First-principles data

compound  symmetry  method  result
titanium cadmium carbide (Ti2CdC)  P6_3/mmc  r²SCAN  phonon-limited electrical resistivity at 300 K in the lowest-resistivity direction 11.79 μΩ·cm
α-quartz SiO2  P3221  r²SCAN with the gap of HSE06, with independent particles  highest principal refractive index n_max (λ → ∞) 1.52; single-oscillator energy E0 15.3 eV
copper tin arsenide (CuSn2As3)  Cc  r²SCAN  ΔEf -0.10 eV atom⁻¹
P4ON6  Pnnm  r²SCAN  B0 165 GPa
VFe2B4  Immm  r²SCAN  mean interband contribution to Im ε between 800 and 2500 nm 41.3; mean absorption cross section per unit volume of a small sphere in water at wavelengths from 700 to 1350 nm 4.8 μm² per μm³; mean absorption cross section per unit volume of a small sphere in water at wavelengths from 400 to 700 nm 14.3 μm² per μm³
Y-Th compound Y3Th  P6_3/mmc  r²SCAN  G 21 GPa; modulus of elasticity 55 GPa
HgGeTe  P3m1  r²SCAN+rVV10  net transport spin polarization along the majority-spin direction 0.00 %; rms Fermi velocity 7.87 10⁵ m/s; ωp,min over all directions 3.39 eV; resistivity × mean free path (ρλ) 31.9 10⁻¹⁶ Ω m²; ρλ along the best axis 28.6 10⁻¹⁶ Ω m²; ρλ along the worst axis 33.8 10⁻¹⁶ Ω m²
In2AsTe  P4/mmm  r²SCAN  ΔEf -0.23 eV atom⁻¹
yttrium palladium antimonide (Y2PdSb2)  P-4m2  r²SCAN+rVV10  G 41 GPa; modulus of elasticity 106 GPa
yttrium iridate(110) slab  Fd-3m  r²SCAN  surface energy per unit area 1.81 J/m^2
InGeSe3  R-3  r²SCAN  volume 26.8 Å³ per atom
CsNdZnTe3  Cmcm  Boltzmann equation in r²SCAN+rVV10  wave-like tunneling fraction of the lattice thermal conductivity at 300 K from r2SCAN with van der Waals corrections 9.86 %; anisotropy factor κ_lat(max)/κ_lat(min) at T = 300 K from the BTE with the r2SCAN meta-GGA 3.83; lattice thermal conductivity along the least conductive direction at 300 K (BTE, r2SCAN) 0.40 W/(m·K); r2SCAN+vdW average phonon linewidth-to-frequency ratio at 300 K 2.9 %; κl,avg (300 K, phonon BTE, r2SCAN) 0.93 W/(m·K)